Mg₃IrCu₂In₃ [P-62m] was studied in r²SCAN, where its 5p orbital population per In atom (occupied states) equals 2.7 and its occupied In 5p band centre relative to EF equals -3.32 eV.
Within r2SCAN+rVV10, La₂NiSb₄ [P-4m2] is found to have a 5d orbital population per La atom (occupied states) of 2.2, an occupied La 5d band centre relative to EF of -2.39 eV, a 4f orbital population per La atom (occupied states) of 0.2, an occupied La 4f band centre relative to EF of -1.50 eV, a 3d orbital population per Ni atom (occupied states) of 8.9 and an occupied Ni 3d band centre relative to EF of -1.89 eV.
Within r2SCAN+rVV10, Na₂BaPbSb₂ [Pmc2₁] is found to have a 5p orbital population per Ba atom (occupied states) of 6.0, a band center ε_5p − E_VBM of occupied Ba states of -14.11 eV, a 6s orbital population per Pb atom (occupied states) of 1.8, a band center ε_6s − E_VBM of occupied Pb states of -8.57 eV, a 6p orbital population per Pb atom (occupied states) of 2.5 and a 5s orbital population per Sb atom (occupied states) of 1.7.
Ba₅In₂Ga [Pbam] was studied in r²SCAN, where its 4s orbital population per Ga atom (occupied states) equals 1.7, its occupied Ga 4s band centre relative to EF equals -5.45 eV, its 4p orbital population per Ga atom (occupied states) equals 3.1 and its occupied Ga 4p band centre relative to EF equals -0.84 eV.